Calculated properties

rhombohedral BaAuH (R-3m) by r²SCAN -> energy of formation -0.6 eV per atom
tetragonal Ac2ZnO4 (P4/nmm) by r²SCAN -> energy of formation -3.0 eV per atom